Simulation summary

With r2SCAN+rVV10, we obtain for a surface F atom (bonded to Al, and to Hf of the adsorbate; 0.2 Å below the adsorbate-free surface's top heavy atom) beside intact adsorbed HfCl4 on amorphous Al2O3 with 7.2 F atoms/nm² (surface coverage 0.90 nm⁻²) (remark: one small patch, and a learned potential made the glass; the surface is metastable, as it has a lower form; at best metastable, as a reacted form is lower) a d_F-Al of 1.70 Å and a substrate–adsorbate bond distance d(F–Hf) of 2.20 Å.